Simulation summary

- gallium diiodide (GaI₂) (C2): rMS-RPBEl calculated smallest direct gap 2.874 eV
- TiVCrMn (F-43m): DFT-PBEsol heat of formation -0.15 eV atom⁻¹